Simulation summary

compound & symmetry & functional & computed smallest direct band-gap energy Eg,dir [eV] \\
\hline
Th3O4S2 & Pnma & HSE06 & 3.14 \\
Be3BrF5 & P1 & HSE06 & 7.15 \\
CdS2O7 & C2/c & r2SCAN+rVV10 & 4.22 \\
SrCaBr4 & R-3m & HSE06 & 5.62 \\
Ba2MgI6 & P-3 & HSE06 & 4.01 \\
Na2BeO2 & Ibam & HSE06 & 5.71 \\
Al2O2ClF & P21/m & r2SCAN & 6.69 \\
Tl2HgI4 & P21 & r2SCAN+rVV10 & 2.15 \\